pyrite platinum pernitride, Se on the Pt site, sublattice concentration 1/16
functional: r²SCAN
unit cell dimension a: 4.838 angstrom
mean distance between the dopant and its 6 nearest neighbours: 2.164 angstrom
lattice volume change on a per-atom basis: 1.084 %

Ca3MgAg2 (space group P4/mmm, #123)
functional: GGA-PBEsol
ΔE_f: -0.22 eV atom⁻¹

Nb5W2Mo5 (space group C2/m, #12), neutral Nb-site vacancy (next to 6 Mo, 6 Nb and 2 W), vs. pure elements, 36 atoms/cell
functional: r²SCAN
formation enthalpy: 4.14 eV

BaWO4 (space group C2/c), Si substituting for O, 1 in 16
functional: HSE06
calculated widest gap in the density of states around E_F: 2.363 eV
calculated gap between the highest occupied and lowest unoccupied levels: 2.008 eV